At the DFT-PBEsol level, a neutral Sb-on-In antisite (SbIn) in InGaAsSb in Pmm2, No. 25 (32-atom cell) shows an average nearest-neighbor outward relaxation at the defect site of 0.109 Å and a greatest distance moved by any host atom of 0.189 Å.
At the DFT-PBE level, ScAl2In3N6 in Cm (remark: doubtful) shows a hole conductivity effective mass (directional harmonic mean) of 0.473 m_e.
According to DFT-PBE, corundum-type Ti2O3 in R-3c (remark: doubtful) has a DOS near EF (about ±0.2 eV) of 0.421 states/eV per atom.
According to HSE06@PBE, the (10-10) surface plane of Al5InN6 in P31m, No. 157 (9.6 Å film) has a calculated energy gap of 3.58 eV.